isolated neutral La–Re atom pair, lowest electronic state found
functional: scalar-relativistic r2SCAN
energy of the next electron configuration found above the lowest (1.8 Å apart): 0.14 eV
energy of the next electron configuration found above the lowest (2 Å apart): 0.52 eV
energy of the next electron configuration found above the lowest (2.2 Å apart): 0.34 eV